Computed values

| Formula | Symmetry | System | Method | Remark | Result |
|---|---|---|---|---|---|
| Hf4ZnGaO2 | P-6m2 | - | SOGGA11 | - | near-Fermi-level density of states (DOS, window half-width ≈ 0.2 eV) 0.636 states/eV per atom |
| TiCu₂ | P6/mmm, #191 | - | r2SCAN | - | near-Fermi-level density of states (DOS, window half-width ≈ 0.2 eV) 0.661 states/eV per atom; Fermi velocity averaged over the Fermi surface 4.264 10⁵ m/s; G_H 62.38 GPa; Young's modulus E in the Hill approximation 164.1 GPa; C11 271.6 GPa; C12 112.8 GPa |
| HfCuGa₂ | P4/mmm, #123 | - | HSE06 | - | near-Fermi-level density of states (DOS, window half-width ≈ 0.2 eV) 0.236 states/eV per atom; Fermi velocity averaged over the Fermi surface 8.902 10⁵ m/s; G_H 73.33 GPa; Young's modulus E in the Hill approximation 182.8 GPa; C11 194.8 GPa; C12 84.70 GPa |
| Ta₂Ge | I4/mmm, #139 | same cell size and shape as Ta₂Sn | HSE06 | - | near-Fermi-level density of states (DOS, window half-width ≈ 0.2 eV) 0.315 states/eV per atom; Fermi velocity averaged over the Fermi surface 7.068 10⁵ m/s |
| Mg₂LaZn₂ | I4/mmm, #139 | -2% (110) biaxial strain | r2SCAN | - | near-Fermi-level density of states (DOS, window half-width ≈ 0.2 eV) 0.797 states/eV per atom; ΔE vs. the undeformed cell 5.886 meV atom⁻¹; mean in-plane normal stress in the tension-positive convention -2.104 GPa |
| Zn3SiAl | P63mc | on the lattice of Zn3GaAl | LDA | doubtful: the k-mesh, or the interpolation on it, may be too coarse | near-Fermi-level density of states (DOS, window half-width ≈ 0.2 eV) 0.293 states/eV per atom |
| PtSb₂ | Fm3̄m, #225 | - | rev-vdW-DF2 | - | near-Fermi-level density of states (DOS, window half-width ≈ 0.2 eV) 0.360 states/eV per atom |
| Pb5Si3 | Pm | - | PBEsol | - | near-Fermi-level density of states (DOS, window half-width ≈ 0.2 eV) 0.239 states/eV per atom |